Computed values

We ran r2SCAN meta-GGA on an O atom (bonded to 1 In, 1 Ga and 2 Zn; 2.49 Å from the defect) at interstitial H (charge +1; as a hydroxyl; nearest metals Ga at 2.4 Å, Zn at 2.5 Å, Zn at 2.7 Å, Zn at 2.8 Å and Ga at 3.0 Å) in amorphous InGaZnO4 (remark: not checked against measurements; a learned potential made the glass; without the cell's charged background, about 0.2 eV higher per unit of positive charge; with the core hole its sign may differ) and found that its O 1s binding energy shift without final-state effects, relative to the O average in the defect-free film is -0.07 eV and its O 1s binding energy shift without final-state effects, relative to the same atom in the absence of the defect is 0.06 eV.

When an O atom (neighbours Ga at 1.94 Å (which has 5 O), Zn at 1.98 Å (4 O), In at 2.29 Å (5 O), In at 2.33 Å (5 O); 2.51 Å from the defect) at an O vacancy holding one H (charge +1; as H on metal; the missing O was bonded to 1 In, 1 Ga and 1 Zn; nearest metals Ga at 1.7 Å, Zn at 2.1 Å, In at 2.1 Å, In at 3.6 Å and In at 3.8 Å) in amorphous In-Ga-Zn oxide (In:Ga:Zn = 2:1:1) is calculated with r2SCAN meta-GGA (remark: not checked against measurements; a learned potential made the glass; without the cell's charged background, about 0.2 eV higher per unit of positive charge; with the core hole its sign may differ), the O 1s binding energy shift without final-state effects, relative to the O average in the defect-free film is 0.13 eV and the O 1s binding energy shift without final-state effects, relative to the same atom in the absence of the defect is 0.59 eV.

We ran r2SCAN meta-GGA on an O atom (bonded to 1 In and 3 Zn; 2.83 Å from the defect) at an O vacancy (charge 0; the missing O was bonded to 2 In and 1 Zn; nearest metals Zn at 1.7 Å, In at 1.9 Å, In at 2.1 Å, In at 3.3 Å and Zn at 3.5 Å) in non-crystalline In–Ga–Zn oxide with [In]:[Ga]:[Zn] = 2:1:3 (remark: not checked against measurements; a learned potential made the glass; it may ionize in a larger cell; with the core hole its sign may differ) and found that its O 1s binding energy shift without final-state effects, relative to the O average in the defect-free film is 0.64 eV and its O 1s binding energy shift without final-state effects, relative to the same atom in the absence of the defect is 0.07 eV.

We ran r2SCAN meta-GGA on an O atom (of a hydroxyl; neighbours Ga at 1.84 Å (which has 4 O), In at 2.20 Å (6 O); H at 0.967 Å; 0.97 Å from the defect) at interstitial H (charge -1; as a hydroxyl; nearest metals Ga at 2.5 Å, Zn at 2.7 Å, In at 2.7 Å, Zn at 3.1 Å and In at 3.2 Å) in non-crystalline In–Ga–Zn oxide with [In]:[Ga]:[Zn] = 4:1:1 (remark: not checked against measurements; a learned potential made the glass; it may ionize in a larger cell; metals trap two of the electrons, and in HSE06 such forms are almost never as stable as charge +1; without the cell's charged background, about 0.2 eV higher per unit of positive charge; with the core hole its sign may differ) and found that its O 1s binding energy shift without final-state effects, relative to the O average in the defect-free film is 0.97 eV and its O 1s binding energy shift without final-state effects, relative to the same atom in the absence of the defect is 1.23 eV.

When an O atom (bonded to 2 Ga and 2 Zn; 3.83 Å from the defect) at an O vacancy (charge +2; the missing O was bonded to 2 In, 1 Ga and 1 Zn; nearest metals In at 2.1 Å, Ga at 2.2 Å, Zn at 2.5 Å, Zn at 3.6 Å and In at 3.6 Å) in non-crystalline In–Ga–Zn oxide with [In]:[Ga]:[Zn] = 1:3:2 is calculated with r2SCAN meta-GGA (remark: not checked against measurements; a learned potential made the glass; without the cell's charged background, about 0.2 eV higher per unit of positive charge; with the core hole its sign may differ), the O 1s binding energy shift without final-state effects, relative to the O average in the defect-free film is 0.55 eV and the O 1s binding energy shift without final-state effects, relative to the same atom in the absence of the defect is 0.27 eV.

We ran r2SCAN meta-GGA on an O atom (bonded to 1 In and 3 Zn; 1.85 Å from the defect) at interstitial H (charge -1; as a hydroxyl; nearest metals Zn at 2.2 Å, Zn at 2.4 Å, Zn at 2.4 Å, In at 2.6 Å and Zn at 2.7 Å) in amorphous In-Zn-O with In:Zn = 1:3 (remark: not checked against measurements; a learned potential made the glass; it may ionize in a larger cell; metals trap two of the electrons, and in HSE06 such forms are almost never as stable as charge +1; includes a lasting rearrangement of the glass; without the cell's charged background, about 0.2 eV higher per unit of positive charge; with the core hole its sign may differ) and found that its O 1s binding energy shift without final-state effects, relative to the O average in the defect-free film is -0.01 eV and its O 1s binding energy shift without final-state effects, relative to the same atom in the absence of the defect is 0.34 eV.

We ran r2SCAN meta-GGA on an O atom (bonded to 2 Ga and 1 Zn; 3.82 Å from the defect) at interstitial H (charge +1; as a hydroxyl; nearest metals Zn at 2.5 Å, In at 2.6 Å, Ga at 2.7 Å, In at 2.8 Å and Zn at 2.9 Å) in non-crystalline In–Ga–Zn oxide with [In]:[Ga]:[Zn] = 1:1:4 (remark: not checked against measurements; a learned potential made the glass; without the cell's charged background, about 0.2 eV higher per unit of positive charge; with the core hole its sign may differ) and found that its O 1s binding energy shift without final-state effects, relative to the O average in the defect-free film is -0.14 eV and its O 1s binding energy shift without final-state effects, relative to the same atom in the absence of the defect is 0.01 eV.

We ran r2SCAN meta-GGA on an O atom (bonded to 1 In, 1 Ga and 1 Zn; to 2 In, 1 Ga and 1 Zn without the defect; 2.30 Å from the defect) at an O vacancy (charge +2; the missing O was bonded to 1 In, 1 Ga and 2 Zn; nearest metals Zn at 2.1 Å, In at 2.5 Å, Ga at 2.6 Å, Zn at 2.7 Å and Zn at 3.5 Å) in non-crystalline In–Ga–Zn oxide with [In]:[Ga]:[Zn] = 4:2:3 (remark: not checked against measurements; a learned potential made the glass; includes a lasting rearrangement of the glass; without the cell's charged background, about 0.2 eV higher per unit of positive charge; with the core hole its sign may differ) and found that its O 1s binding energy shift without final-state effects, relative to the O average in the defect-free film is -0.24 eV and its O 1s binding energy shift without final-state effects, relative to the same atom in the absence of the defect is -0.44 eV.